Computed values

Formula  Symmetry  Method  Polycrystalline longitudinal sound velocity [km/s]  Shear sound speed (polycrystalline) [km/s]  Debye temperature from elastic constants [K]
Rh₄Hf₄Sb₃As  P-43m  SevenNet-l3i5 (machine-learned potential)  4.355  1.999  244.9
Fe9Co2Pt  P4/mmm  r²SCAN  5.860  3.209  465.2